Calculated properties

Task: estimate the DFT (r2SCAN) result for Al-terminated θ-CuAl2(001)/O-terminated α-quartz SiO2(0001) coincidence interface with Mn on the Al site (most stable site, one solute atom per 1.08 nm², matched at 3:5 surface cells, rotated by 15°, SiO2 strained by 3.5% and -0.4%) (remark: an idealized interface, with no sites tried inside the SiO2; the partner has distorted).
Answer: shortest Mn–Cu interatomic distance involving the solute 2.60 Å, shortest Mn–Al interatomic distance involving the solute 2.73 Å, atomic magnetic moment of the Mn solute, Hirshfeld partitioning 3.78 μB and manganese solute atomic volume from Voronoi analysis 15.7 Å^3